We ran GGA-PBEsol on the (010) facet of IrBa2O3 in Immm, #71 (8.0 Å thin film) and found that its density of states within about 0.2 eV of the Fermi energy is 0.429 states/eV per atom. When the (110) surface of CaLaIrCu in Amm2 (8.6 Å film) is calculated with r²SCAN, the density of states within about 0.2 eV of the Fermi energy is 0.519 states/eV per atom. We ran vdW-DF2 on the (11-20) surface of Mn2Co2SiGe in P-6m2 (7.9 Å film) and found that its density of states within about 0.2 eV of the Fermi energy is 0.933 states/eV per atom, its spin polarization near the Fermi level is -6.90 % and its highest spin magnetic moment among all atomic sites is 2.392 μB. When a 2D slab of TaHf2Se3Te3 in Cm, #8 (layer count 1) is calculated with r²SCAN+D3(BJ), the density of states within about 0.2 eV of the Fermi energy is 0.370 states/eV per atom. We ran r²SCAN on the (10-10) facet of NiScMg in P-62m, #189 (6.1 Å thin film) and found that its density of states within about 0.2 eV of the Fermi energy is 0.829 states/eV per atom. We ran r²SCAN on the (100) facet of USiS in P4/nmm, #129 (7.4 Å thin film) and found that its density of states within about 0.2 eV of the Fermi energy is 0.486 states/eV per atom, its spin polarization near the Fermi level is 77.55 % and its highest spin magnetic moment among all atomic sites is 2.279 μB. When NaPdTl2F6 in I4/mmm is calculated with r²SCAN, the density of states within about 0.2 eV of the Fermi energy is 0.507 states/eV per atom. We ran r²SCAN on the (100) facet of Ga2Hf in Cmmm, #65 (3.9 Å thin film) and found that its density of states within about 0.2 eV of the Fermi energy is 0.681 states/eV per atom. We ran rev-vdW-DF2 on the (110) facet of AlAgPdHf in F-43m, #216 (6.8 Å thin film) (remark: doubtful) and found that its density of states within about 0.2 eV of the Fermi energy is 0.772 states/eV per atom. We ran HSE on the (100) surface of Au8Zn2Sn in C2/m (14.1 Å film) and found that its density of states within about 0.2 eV of the Fermi energy is 0.235 states/eV per atom. We ran DFT-LDA on the (110) facet of CoIrSc2 in Fm-3m, #225 (11.1 Å thin film) and found that its density of states within about 0.2 eV of the Fermi energy is 0.855 states/eV per atom and its highest spin magnetic moment among all atomic sites is 0.001 μB. We ran optPBE-vdW on Ti4SiC2Sb in P-6m2, #187 and found that its density of states within about 0.2 eV of the Fermi energy is 0.535 states/eV per atom. We ran r²SCAN on MnCrV2 in Fm-3m, #225 and found that its density of states within about 0.2 eV of the Fermi energy is 0.621 states/eV per atom and its mean Fermi speed is 4.685 10⁵ m/s. We ran r²SCAN+D3(BJ)-ATM on the (001) facet of Nb4Ta in I4/m, #87 (8.2 Å thin film) and found that its density of states within about 0.2 eV of the Fermi energy is 0.893 states/eV per atom. When the (100) facet of Sn4Rh3 in C2/m, #12 (18.8 Å thin film) is calculated with HSE, the density of states within about 0.2 eV of the Fermi energy is 0.350 states/eV per atom. We ran r²SCAN on the (110) surface of Ni2AgAl3 in P4/mmm (4.1 Å film) (remark: doubtful) and found that its density of states within about 0.2 eV of the Fermi energy is 0.499 states/eV per atom. When the (001) facet of Sn4Ir4In2Ca in I-42m, #121 (9.6 Å thin film) is calculated with optB88-vdW (remark: doubtful), the density of states within about 0.2 eV of the Fermi energy is 0.554 states/eV per atom. We ran r²SCAN+D4 on the (10-11) facet of Al2La2Se in R-3m, #166 (14.9 Å thin film) and found that its density of states within about 0.2 eV of the Fermi energy is 0.516 states/eV per atom. We ran GGA-PBEsol on the (11-20) surface of TaNbInC in P-6m2 (4.7 Å film) and found that its density of states within about 0.2 eV of the Fermi energy is 0.517 states/eV per atom. We ran HSE03 on the (100) facet of Al3Ga2Zn2 in C2/m, #12 (11.4 Å thin film) and found that its density of states within about 0.2 eV of the Fermi energy is 0.325 states/eV per atom. We ran HSE on the (100) facet of ZrSbSe in Immm, #71 (9.4 Å thin film) and found that its density of states within about 0.2 eV of the Fermi energy is 0.120 states/eV per atom. When the (10-10) surface of MnNiSe2 in P-3m1 (12.6 Å film) is calculated with GGA-PBEsol, the density of states within about 0.2 eV of the Fermi energy is 0.476 states/eV per atom, the spin polarization near the Fermi level is 24.71 % and the highest spin magnetic moment among all atomic sites is 3.621 μB. We ran r²SCAN on the (001) facet of rock salt GaTe in Fm-3m, #225 (17.4 Å thin film) and found that its density of states within about 0.2 eV of the Fermi energy is 0.356 states/eV per atom. We ran DFT-LDA on the (001) facet of Co2Fe3 in I4/mmm, #139 (7.0 Å thin film) and found that its density of states within about 0.2 eV of the Fermi energy is 1.444 states/eV per atom, its spin polarization near the Fermi level is -75.03 % and its highest spin magnetic moment among all atomic sites is 2.817 μB.